Computed values

compound	symmetry	theory	average DOS within approximately ±0.4 eV of the Fermi level [states/eV per atom]
Mo3PtS8	P-6m2	DFT-PBEsol	0.250